Calculated properties

[r2SCAN] BaLaCuO3 (Cmcm) (remark: has imaginary modes): largest imaginary phonon frequency = -35 1/cm, highest lattice vibrational frequency = 710 1/cm, highest Γ-point LO phonon wavenumber = 710 1/cm